DFT results

With DFT (LDA), we obtain for CuI (P4/nmm) (+2% uniaxial strain along [110]) a ΔE vs. the undeformed cell of 0.285 meV atom⁻¹ and a uniaxial tensile stress (negative in compression) of 0.213 GPa.